First-principles data

[r²SCAN-D4//ωB97X-D3(BJ)] entrance-channel complex of the gas-phase CuI + CH3OH → Cu(CH3O) + HI protolysis, 2S+1 = 1 (remark: not checked against measurements): enthalpy relative to the separated reactants at 298 K = -121.1 kJ/mol
[ωB97M-V//ωB97X-D3(BJ)] the reactant complex of the gas-phase ligand exchange In(CH3)3 + SiH3N(CH3)2 → In(N(CH3)2)(CH3)2 + SiH3CH3, singlet (remark: not checked against measurements): enthalpy relative to the separated reactants at 298 K = -63.0 kJ/mol
[PBE0-D3(BJ)//ωB97X-D3(BJ)] the reactant complex of the gas-phase reaction Hf(CH3)2Cp2 + Si(OH)(OSiH3)3 → Hf(CH3)Cp2(OH) + Si(CH3)(OSiH3)3, singlet; second reactant: a molecular model of a lone silanol; surface modeled: silica (remark: not checked against measurements): enthalpy relative to the separated reactants at 298 K = -32.3 kJ/mol
[ωB97M-V//ωB97X-D3(BJ)] the reactant complex of the gas-phase protolysis MoCl4 + CH3CH(CH3)OH → Mo(CH3CH(CH3)O)Cl3 + HCl, triplet (remark: not checked against measurements): enthalpy relative to the separated reactants at 298 K = -86.0 kJ/mol